the reaction CuI* + H* → Cu* + HI* on Al/Cu-terminated η2-CuAl(001) (axes b < c < a) by rev-vdW-DF2 (remark: this method missed its lab check; no saddle, and the path may rise further) -> barrier along the proposed path, relative to the separately adsorbed reactants 2.08 eV
the reaction MoBr2* + H* → MoBr* + HBr* on Mo/Si-terminated tetragonal MoSi2(110) by r²SCAN+rVV10//rev-vdW-DF2 (remark: the same calculation in rev-vdW-DF2 missed its lab check; no saddle, and the path may rise further) -> barrier along the proposed path, relative to the separately adsorbed reactants 2.05 eV